Computed values

The C_{O}–Hᵢ center in bixbyite In₂O₃ [Ia3̄] (net spin 1 μB at charge +2 and 0 μB at charge +1) was studied in r²SCAN (remark: it has rearranged away from the named sites; one charge is never the lowest (negative U); the host also self-traps holes; such barriers missed their lab check, and real ones can be far lower), where its classical hole-capture energy barrier from the crossing of the configuration-coordinate curves, initial charge +1 equals 0.10 eV. The band of the O-H stretch of hydrogen-bonded OH bonded to Si (the lower in wavenumber of 2 such; one mode per cell) at the reacting site before the step O-H* + O-Hf(OH)3* → (O)2Hf(OH)2* + H2O (earlier: HfCl4 binds at O-H and loses Cl as HCl, then H2O replaces the grafted group's Cl with OH, releasing HCl (three times)) on amorphous SiO₂ surface with 4.1 OH groups per nm² (1.5 nm² cell) was studied in r2SCAN+rVV10 (remark: not checked against measurements; one small patch, and a learned potential made the glass), where its surface-normal component of the infrared intensity per cell equals 520 km/mol. An O atom (neighbours Ga at 1.82 Å (which has 4 O), Ga at 1.85 Å (4 O), In at 2.30 Å (4 O); 3.62 Å from the defect) at an O vacancy (charge 0; the missing O was bonded to 1 In and 3 Ga; nearest metals Ga at 1.4 Å, In at 2.0 Å, Ga at 2.3 Å, Ga at 2.6 Å and Ga at 3.5 Å) in amorphous In-Ga-Zn-O (In:Ga:Zn = 1:2:1) (1 eV broadening, energy scale calibrated to ZnO's measured peak) was studied in r2SCAN with half a core hole (remark: such values missed their lab check; a learned potential made the glass), where its O K-edge absorption onset at a cross section of 0.25 Mb equals 531.80 eV, its E_centroid (O K-edge XAS, 528–548 eV) equals 538.92 eV, its energy of the 1st of 4 peaks in the oxygen K-edge X-ray absorption spectrum equals 533.5 eV, its O K-edge absorption peak energy (2nd of 4 peaks) equals 536.2 eV, its O K-edge XANES peak position (peak 3 of 4) equals 539.3 eV and its E_peak (O K-edge XAS, peak 4 of 4) equals 547.4 eV. Within HSE06 on r2SCAN geometries, an In atom (bonded to 4 O and 1 H; to 5 O without the defect; 1.90 Å from the defect) at an O vacancy with one H 2.3 Å away (charge +1; as H on metal; the missing O was bonded to 1 In, 1 Ga and 1 Zn; the metals nearest to the vacant site are In at 2.1 Å, Zn at 2.4 Å, Ga at 3.3 Å, In at 3.5 Å and Zn at 3.7 Å) in amorphous InGaZnO4 of low density (5.24 g/cm³) (remark: such values missed their lab check, which had only other elements; a learned potential made the glass; includes a lasting rearrangement of the glass; the sign means little, as η is near 1) is found to have a ¹¹⁵In nuclear quadrupole coupling constant (C_Q) of -213 MHz. Within HSE06, the Y_{Zr}–Hᵢ center in ordered Hf₀.₅Zr₀.₅O₂ [Pc] (polar orthorhombic phase, Hf and Zr in alternate (001) planes, charge -1, spin 1/2, about C1 symmetry, nucleus: Zr with 7 O at 2.11 to 2.28 Å and 1 H at 2.50 Å, with the most spin) (remark: hardly checked against measurements for such a metal; this charge is never the stable one; much of the isotropic part may be the PAW potential's error; the isotropic part is numerically unsure by about 3 MHz; the orbital term is left out, and may be large; the isotropic part lacks core polarization) is found to have a ⁹¹Zr Fermi contact term A_iso of 43.1 MHz. the gas-phase dissociative ionization e⁻ + Cr(CO)5(OH2) → Cr(CO)5⁺ + H2O + 2 e⁻ was studied in ωB97M-V//ωB97X-D3(BJ) (remark: not checked against measurements; far from the other functionals; a ground state's spin is unsure), where its thermochemical threshold Eth(0 K) equals 8.17 eV. The reaction Ga(CH3)2* → GaCH3* + CH3* (decomposition of an adsorbed fragment; the group's CH3 moves to a surface Si atom that is three or more bonds from its site, and its Ga atom bonds to a surface Ge atom that is two bonds from its site) at the two atoms of one dimer (Si-Ga(CH3)2 and Si-CH3) on otherwise bare Si₀.₅Ge₀.₅(001)-2×1 surface, biaxially strained by −2.0% to match the in-plane lattice of Si (2.36 nm² cell) was studied in r2SCAN+rVV10 (remark: a state with two lone dangling bonds may have a lower, spin-polarized form; one random arrangement of the alloy; the reference surface isn't in its lowest form; the reference surface relaxed to a lower form), where its C-Si bond length of the newly formed bond in the product equals 1.88 Å and its Ga-Ge bond length of the newly formed bond in the product equals 2.51 Å. Within PBEsol, the band of the bend of CH bonded to two C and Ru (mixed with the C-C stretch of CH bonded to two C and Ru; the highest in wavenumber of 5 such; 2 modes per cell) at the reacting site after the step O-H* + RuCp2 → O-Ru(C5H5)* + CpH on hydroxylated α-Al₂O₃(0001) slab bearing 15.3 bridging OH per square nanometer of surface (1.4 nm² cell) (remark: such values missed their lab check in r2SCAN+rVV10; the product may have lower forms) is found to have an intensity-weighted average harmonic wavenumber of 1372 cm-1. the 6-cation-layer rutile (P42/mnm) GeO₂(101) slab in vacuum (2×1 cell, with 6 H2O taken up on each face per 46 Å² cell) was studied in r2SCAN+rVV10 (remark: not checked against measurements), where its mean d(M–O_3c) at the surface equals 1.88 Å, its average Bader charge of 3-fold coordinated surface O equals -1.31 e, its average bond length of surface OH bonded to 1 metal atom equals 1.86 Å, its avg. OH Bader charge (at the surface, bound to 1 cation) equals -0.64 e, its ⟨dM–OH⟩ for surface μ_2-OH equals 1.89 Å and its average net charge from Bader analysis of surface OH attached to 2 metal centers equals -0.64 e. Within r²SCAN, an O atom (bonded to 3 In and 1 Zn; 3.38 Å from the defect) at interstitial H (charge -1; as a hydroxyl; nearest metals Zn at 2.5 Å, Zn at 2.6 Å, Zn at 2.6 Å, In at 2.7 Å and In at 2.8 Å) in amorphous indium zinc oxide with an atomic In:Zn ratio of 2:1 (remark: not checked against measurements; a learned potential made the glass; it may ionize in a larger cell; metals trap two of the electrons, and in HSE06 such forms are almost never as stable as charge +1; without the cell's charged background, about 0.2 eV higher per unit of positive charge; with the core hole its sign may differ) is found to have an initial-state chemical shift of the O 1s binding energy from its mean in the defect-free film of 0.71 eV and an initial-state ΔBE(O 1s) vs. the same atom without the defect of 0.21 eV. Within rev-vdW-DF2, the band of the rock of NH2 bonded to Si (the higher in wavenumber of 2 such; one mode per cell) at the reacting site after the step Ru(dmbd)(CO)3 → Ru(dmbd)(CO)2* + CO (dmbd = 2,3-dimethylbutadiene) on β-Si₃N₄(0001) functionalized with NH₂ at 6.0/nm² and NH at 6.0/nm² (1.5 nm² cell) (remark: not checked against measurements; the product may have lower forms; less sure, as it couples to atoms that were held) is found to have a surface-normal component of the infrared intensity per cell of 2.2 km/mol. Au on Mo's site in Mo3Al [Pm-3n] (rich limits set by the pure elements or spontaneous vacancies, ignoring other compounds) was studied in r²SCAN (remark: not checked against measurements), where its solution energy of Au under Mo-rich conditions, relative to bulk Au equals 1.83 eV and its solution energy of Au under Al-rich conditions, relative to bulk Au equals 1.49 eV. The reaction Te-O + NH3 → Te-NH2 + H-O of one molecule with one Te-O bond in TeO₂ (amorphous) (at one 2.12 Å bond picked for a low product, with the attacked Te bonded to 4 O, and the leaving O to 2 Te at an angle of 141° to the bond) was studied in transition-state theory on r2SCAN+rVV10 (remark: not checked against measurements; a learned potential made the glass; other bonds change too; may be several orders of magnitude too high; the highest of 2 saddles; rough, as the saddle's unstable mode wasn't resolved; no tunnelling or back reaction), where its log10 of the rate constant in s⁻¹ from the pre-reaction complex at 25 °C equals 11.9 and its reaction rate per bond at 25 °C in equilibrium with a gas reservoir at 1 bar (log10 of the value in s⁻¹) equals -18.3. Within DLPNO-CCSD(T)/CBS//B3LYP-D4 plus ωB97M-V/SMD solvation, the aqueous cleavage of the Ge-N bond of GeF3-NH2 (a cluster model of the oxidised surface of a nitride of Ge) by OH⁻ (3 further explicit waters, etchant at 1 mol/L, associative path) (remark: this method missed its lab check; the change with temperature is unreliable) is found to have a decadic logarithm of the Eyring–Polanyi rate per bond in s⁻¹ at 80 °C with etchant at 1 mol dm⁻³ of 5.6. Within HSE06 on r2SCAN geometries, a Zn atom (bonded to 4 O; to 3 O without the defect; 3.86 Å from the defect) at an O vacancy holding one H (charge -1; as H on metal; the missing O was bonded to 3 Ga; nearest metals Ga at 1.5 Å, Ga at 1.5 Å, Ga at 1.8 Å, Ga at 3.3 Å and Ga at 3.5 Å) in amorphous gallium zinc oxide with an atomic Ga:Zn ratio of 5:1 (remark: such values missed their lab check; a learned potential made the glass; metals trap two of the electrons) is found to have a ⁶⁷Zn quadrupole coupling constant (C_Q) of 30.4 MHz. Within r²SCAN, Zn interstitial in a-La₂O₃ (charge +1, Fermi level at mid-gap, mean over cells' lowest sites) (remark: not checked against measurements; a learned potential made the glass; charge or spin leaves the guest in some cells; the glass settled further in some cells) is found to have a dissolution energy relative to bulk Zn of 0.59 eV and a solution energy referenced to the isolated Zn atom of -0.88 eV. The etch step Cl2(g) → 2 Cl (each on 1 Cu), with the surface's Cu-Cu formed, and Cu-Cu and Cu-Cu parted (Cl2 breaking its Cl-Cl bond) on clean Cu₂O(111) (1.24 nm² cell) was studied in r2SCAN+rVV10 (remark: the surface is metastable, as it has a lower form; charges from the smooth valence density), where its Σq_Bader (gas-derived atoms, products adsorbed) equals -1.09 e. An O atom (bonded to H and C, and to Ti of the surface; donating an H bond to F) of intact adsorbed iPrOH on fluorinated anatase TiO₂ (101) with 5.2 terminal F per nm² plus 5.2 bridging F per nm² (coverage 0.86 per nm²) was studied in r2SCAN on r2SCAN+rVV10 geometries, where its ground-state Bader charge of O equals -1.17 e, its Bader atomic charge q(O) in the core-hole final state, hole charge counted equals -0.84 e and its extra electrons in the adsorbate's Bader volumes with the core hole relative to the ground state (overestimate of charge transfer) equals 0.20. The removal of one surface atom as LaCl3(g) on clean hexagonal La₂O₃(0001) surface after substitution of 3.3 O nm⁻² by 2 Cl each (1.20 nm² cell) was studied in rev-vdW-DF2//r2SCAN+rVV10 (remark: not checked against measurements; a rebuilt layer, which a real surface needn't reach; an upper bound), where its removal energy at the easiest site found, with any ligands taken from the surface equals 6.33 eV. Within rev-vdW-DF2, the reaction Al(CH3CH(CH2)CH3)2(CH3)* → Al(CH3CH(CH2)CH3)2* + CH3* on Al-terminated D023-ZrAl3(110) (remark: this method puts whole depositions too far uphill) is found to have a ΔrE for separately adsorbed species of -0.10 eV. An H atom (neighbours In at 1.75 Å (which has 4 O), Zn at 1.89 Å (4 O); nearest O at 2.25 and 2.69 Å) at an O vacancy holding two H (charge +2; as one H on metal and a hydroxyl; the missing O was bonded to 3 In and 1 Zn; nearest metals Zn at 1.7 Å, In at 2.0 Å, In at 2.6 Å, In at 3.0 Å and In at 3.6 Å) in amorphous indium zinc oxide with an atomic In:Zn ratio of 1:3 was studied in r²SCAN (remark: such values missed their lab check, which had only other elements; a learned potential made the glass), where its ²H QCC (C_Q) equals 0.068 MHz and its asymmetry parameter η of the electric field gradient tensor equals 0.12. Within HSE06, C_O-H complex near the a-HfO₂/a-InGaZnO₄ interface (0.9 Å into the amorphous InGaZnO4 from interface 1) (remark: one site in one model; includes a wider rearrangement of the stack; its depth differs with its charge; the passivant doesn't stay bonded at the defect; not checked against measurements) is found to have a H dissociation energy to interstitial H 5.8 Å into a-InGaZnO₄, EF at the VBM of a-InGaZnO₄ of -0.55 eV and a binding energy (positive if bound) relative to interstitial H 5.8 Å into the amorphous InGaZnO₄, Fermi level at mid-gap of amorphous InGaZnO₄ of -0.55 eV. Within PBEsol, the S interstitial at a ⟨100⟩ edge dislocation in cubic Ta [Im3̄m] (Burgers vector ⟨100⟩, line along ⟨011⟩, glide plane (011), one defect per 9.3 Å of line) (remark: the same calculation in r2SCAN missed its lab check) is found to have a defect–dislocation interaction energy, with attraction counted as positive of 2.85 eV. Within TASK, In on Si's site with added H near the interface of pseudomorphic Si0.75Ge0.25 on Si(001) (3.4 Å into the Si from interface 1) (remark: one site in one model; one charge is only metastable; the passivant doesn't stay bonded at the defect; the same calculation in HSE06 missed its lab check) is found to have a 0/-1 trap level above the Si₀.₇₅Ge₀.₂₅ valence band edge of 1.79 eV and a 0/-2 trap level above the Si₀.₇₅Ge₀.₂₅ valence band edge of 1.11 eV. Within HSE06, V_O near the interface of orthorhombic HfO₂ with its (100) face on amorphous Al₂O₃ (1.9 Å into the amorphous Al2O3 from interface 2, at a site bonded to 3 Al) (remark: one site in one model; a metastable level; not converged with the cell's size; this method missed its lab check; includes rebonding) is found to have a vertical +1→0 CTL above the VBM of o-HfO₂ of 4.62 eV, a Franck-Condon relaxation energy in charge state 0 after the vertical transition from +1 of 1.62 eV, a vertical 0→+1 CTL above the VBM of o-HfO₂ of 1.35 eV, a Franck-Condon relaxation energy in charge state +1 after the vertical transition from 0 of 1.65 eV and a mass-weighted structural difference between the equilibrium geometries in charge states +1 and 0 of 5.7 amu^½ Å. The W_{Hf}–V_{O} center in monoclinic HfO₂ [P2₁/c] (on the O site with 3 Hf neighbours at a mean 2.08 Å, net spin 1 μB at charge +3 and 2 μB at charge +2) was studied in r²SCAN (remark: the spin is unsure; the pair isn't bound at some charges; the host also self-traps holes; such barriers missed their lab check, and real ones can be far lower), where its classical hole-capture energy barrier from the crossing of the configuration-coordinate curves, initial charge +2 equals 0.42 eV and its Marcus barrier for valence-band hole capture by the +2 charge state equals 0.41 eV. Within RPBE, the Nᵢ–V_{Cu} center in tetragonal Cu-Al compound CuAl₂ [I4/mcm] (remark: not checked against measurements) is found to have a formation energy relative to the most stable N site in the extreme Cu-rich limit, where a native defect has zero formation energy of 1.00 eV, a formation energy relative to the most stable N site in the extreme Al-rich limit, where a native defect has zero formation energy of 0.25 eV and a formation energy relative to the most stable N site, at the midpoint of the chemical potential range of 0.63 eV. the reaction [ZnI(H₂O)₅]⁺ + I⁻ ⇌ [ZnI₂(H₂O)₂] + 3 H₂O in aqueous solution was studied in ωB97M-V/SMD//B3LYP-D4 with no outer waters (remark: this method missed its lab check; the method's mean absolute error on like measurements is 9.3 log units), where its log10 of the stability constant at 25 °C equals 6.4 and its standard Gibbs free energy change for the reaction at 25 °C equals -36.5 kJ/mol. Within RPBE//rev-vdW-DF2, the reaction Sc(N(CH3)2)2* → Sc(CH3NCH2)(N(CH3)2)* + H* on Sc/Si-terminated ScSi(010) (axes c < a < b) (remark: this method puts whole depositions too far uphill) is found to have a ΔrE for separately adsorbed species of -0.41 eV. Nb on Ni's site in amorphous Ni55W45 (mean over sites) was studied in r²SCAN (remark: not checked against measurements; a learned potential made the glass; only 2 sites gave a value; sites were chosen for an easy hop of the host's atom), where its Eb(solute–V_Ni), neighbouring pair, positive for attraction equals 0.19 eV. A Zn atom (with a share of the trapped electrons; neighbours O at 1.93, 2.02 and 2.17 Å; nearest metal Zn at 2.43 Å; 1.61 Å from the defect) at an O vacancy with one H 2.6 Å away (charge -1; as H on metal; the missing O was bonded to 4 Zn; the metals nearest to the vacant site are Zn at 1.5 Å, Zn at 1.6 Å, Zn at 1.8 Å, Zn at 2.1 Å and Zn at 3.5 Å) in amorphous gallium zinc oxide with an atomic Ga:Zn ratio of 1:2 was studied in r²SCAN (remark: not checked against measurements; a learned potential made the glass; metals trap two of the electrons, and in HSE06 such forms are almost never as stable as charge +1; without the cell's charged background, about 0.2 eV higher per unit of positive charge; with the core hole its sign may differ), where its initial-state chemical shift of the Zn 1s binding energy from its mean in the defect-free film equals 0.56 eV and its initial-state ΔBE(Zn 1s) vs. the same atom without the defect equals 0.65 eV. a Ge vacancy near the interface of SiO2 on Ge(001) (7.7 Å into the Ge from interface 1, at a site bonded to 4 Ge) was studied in TASK (remark: one site in one model; shallow levels aren't counted), where its stable defect charge at EF − EV = 0, with EV that of Ge equals -1 e and its charge state of lowest formation energy at the Ge conduction band minimum equals -3 e.